Computed values

CaIn$_2$O$_4$ [No. 63], N at the O position (next to 2 Ca and 3 In), site fraction 1/16 | r2SCAN meta-GGA | net magnetic moment of the simulation cell (spin only): 1 Bohr magnetons | largest on-site spin moment: 0.687 Bohr magnetons